Q: What does r²SCAN give for V_O + N near the interface of a-HfO$_{2}$ on a-SiO$_{2}$ (2.0 Å into the amorphous HfO2 from interface 1) (remark: one site in one model; the glass itself may hold the carrier; the same calculation in HSE06 missed its lab check)?
A: The defect level (+2/-1) above E$_{V}$ of a-HfO$_{2}$ is 0.71 eV.

Task: estimate the HSE06 result for interstitial O near the interface of amorphous HfO2 on amorphous Al2O3 (0.1 Å into the amorphous Al2O3 from interface 2, bonded to 1 Al + 2 Hf + 1 O at charge 0, bonded to 1 Al + 2 Hf at charge -2) (remark: one site in one model; a metastable level; not converged with the cell's size; this method missed its lab check).
Answer: defect level (0/-1) above E$_{V}$ of a-HfO$_{2}$ 1.98 eV, (0/-1) charge transition level below the CBM of amorphous HfO$_{2}$ 3.58 eV, defect level (0/-1) above E$_{V}$ of a-Al$_{2}$O$_{3}$ 1.74 eV, (0/-1) charge transition level below the CBM of amorphous Al$_{2}$O$_{3}$ 3.70 eV, defect level (-1/-2) above E$_{V}$ of a-HfO$_{2}$ 1.41 eV and (-1/-2) charge transition level below the CBM of amorphous HfO$_{2}$ 4.14 eV